DFT results

Calculations on a pair made of a vacant B site and a C-for-B substitution in hexagonal boron nitride (at the measured lattice, charge -1, spin 1/2, about Cs symmetry, nucleus: B with 3 N at 1.39 to 1.47 Å, 1.39 Å from the atom with the most spin) with r2SCAN on HSE06 geometries (remark: in a test radical the isotropic part was over 25% off the all-electron value) yield an isotropic component of the boron-11 hyperfine interaction of -11.4 MHz and an A_dip(¹¹B) (A∥ = A_iso + 2A_dip) of 3.37 MHz.